Computed values

At the GGA-PBE level, an atomically thin sheet of GaSbSe₂Te (remark: doubtful) shows an electron affinity (EA) of 4.20 eV.